First-principles data

A W antisite on the Y site in Y2WO6 (P2_12_12_1) (on the 4a site, fractional coordinates 0.02, 0.1, 0.47) was studied in r2SCAN with HSE06 band edges, where its free-to-bound emission linewidth at 300 K (hole capture in charge state +2) equals 0.62 eV.

Within r2SCAN+rVV10 with HSE06 band edges, a substitutional N impurity at the O site in β-V2O5 (P2_1/m) (2e site (0.44, 0.25, 0.32)) is found to have an emission bandwidth at 300 K for electron capture by a center of charge 0 of 0.60 eV.

A substitutional Cl impurity at the O site in TiGeO4 (Cmmm) (Wyckoff site 4h, x = 0.2, y = 0, z = 0.5) was studied in r2SCAN with HSE06 band edges (remark: further charges may be stable), where its free-to-bound emission linewidth at 300 K (hole capture in charge state 0) equals 0.57 eV.